First-principles data

formula, space group, theory, mixing energy relative to TiB2 and HfB2 in the P6/mmm structure [meV per atom], Poisson's ratio from the Hill-averaged bulk and shear moduli, aggregate compressional wave velocity VP [km s⁻¹], polycrystalline transverse sound velocity [km s⁻¹], elastic-constant Debye temperature TD [K]
ordered Hf0.5Ti0.5B2, Immm, DFT (PBE), 27.05, 0.129, 8.501, 5.546, 860.3